First-principles data

HSE06 run on Sr8N4S in F-43m, (100) surface, ending in 2 Sr over 2 N, from the bulk band edges finished: ionization potential (IP) = 2.7 eV
r2SCAN run on trigonal WInLaO₆ in P-31c, (10-10) facet, terminated by In (out of InW) over 2 O, 2 O, W (out of InW) and 2 O, from the bulk band edges finished: ionization potential (IP) = 6.0 eV
r2SCAN+U+rVV10 run on monoclinic N₂H₇VO₅P in P2₁, (10-1) facet, terminated by HO over N, from the bulk band edges finished: ionization potential (IP) = 5.6 eV
r2SCAN+U run on monoclinic Na₂VO₈P₂ in P2₁/c, (010) facet, terminated by O over Na, from the bulk band edges finished: ionization potential (IP) = 5.6 eV
r2SCAN run on monoclinic W₂InAgO₈ in P2/c, (100) facet, terminated by a half layer of Ag over O, from the bulk band edges finished: ionization potential (IP) = 4.8 eV
r2SCAN+rVV10 run on Mg3BiSb in P3m1, (01-11) surface, ending in Sb over Mg, from the bulk band edges finished: ionization potential (IP) = 5.0 eV
r2SCAN run on rhombohedral MgS in R3m, (11-20) facet, terminated by MgS over MgS, from the bulk band edges finished: ionization potential (IP) = 6.8 eV
HSE06 run on TiFeRhAl in F-43m, (100) surface, ending in TiAl over FeRh, from the bulk band edges finished: ionization potential (IP) = 4.5 eV